DFT results

bare Mo(110) versus methylated amorphous SiO2 (a model of SiOCH), with 2.8 Si-CH3 and 1.4 OH per nm², initial uptake of bis(ethylcyclopentadienyl)ruthenium after the inhibitor butylphosphonic acid (100 Pa; a full layer wherever it stays), precursor pressure of 10 Pa / transition-state theory on r2SCAN+rVV10 (no better than guessing on published processes) (remark: this method missed its lab check on sticking probabilities; first steps on ideal surfaces, not a film's selectivity; one patch of a glass that a learned potential made; the slab may have a lower form; this approach missed its lab check on selectivity; uptake on Mo(110) may be too low) / log10 of the uptake rate ratio of Mo(110) to SiOCH at 150 °C -77.1 / log10 of the uptake rate ratio of Mo(110) to SiOCH at 250 °C -62.4 / log10 of the uptake rate ratio of Mo(110) to SiOCH at 350 °C -52.4